MoC (molybdenum monocarbide) in P-6m2, fluorine in an interstitial position (F_i), alternative low-energy site, F kicks out a host C atom and occupies its site, coordinated by 6 Mo and 3 C, 0.43 Å from the nearest ideal C position, with host C displaced off-lattice | r2SCAN | vibrational energy ħω of F in the fixed host (lowest of three modes): 23 meV | vibrational energy ħω of F in the fixed host (middle of three modes): 51 meV | vibrational energy ħω of F in the fixed host (highest of three modes): 72 meV